DFT results

lead in tantalum at 700 K / r2SCAN meta-GGA / free energy of segregation to grain boundaries -0.480 eV / segregation energy at the deepest site -0.314 eV / volume added per dissolved atom 5.125 Å³
bromine in ruthenium at 500 K / r2SCAN meta-GGA / free energy of segregation to grain boundaries -1.659 eV / segregation energy at the deepest site -1.923 eV / volume added per dissolved atom 5.021 Å³